Computed values

Within HSE06, the (100) surface of BaAgGa3 (I4mm) (4.5 Å film) (remark: doubtful) is found to have an average DOS within approximately ±0.2 eV of the Fermi level of 0.592 states/eV per atom.

an IrCo<sub>4</sub>(101) slab (I4/mmm) (7.6 Å film) was studied in PBEsol+DMFT, where its largest long-lived d-shell local moment in the paramagnetic state equals 1.369 μB, its largest equal-time local magnetic moment of any d shell equals 1.805 μB and its quasiparticle mass renormalisation equals 2.623.